Simulation summary

crystal  symmetry  system  theory  result
C₃H₃BrN₂S₃  P2₁/m, No. 11  -  rVV10  orientationally averaged effective hole mass (harmonic average) 2.416 m0
Cs2LiVI6  P-3m1  -  vdW-DF2  atomic volume 41.9 Å3/atom
In₂CS  P4̄m2, No. 115  -  PET-OMat-S (machine-learned potential)  atomic volume 21.3 Å3/atom
C₂Cl₄N₃P  Cmcm, No. 63  at 0.5 GPa  LDA  atomic volume 17.2 Å3/atom